Computed values

LuAgTe2(100) surface in P-42_1m, 10.3 Å slab / r2SCAN / ionization potential (IP): 5.53 eV
CuTaVO6 in P1 / r2SCAN (remark: not the ground state) / highest spin moment of any atom: 0.660 μB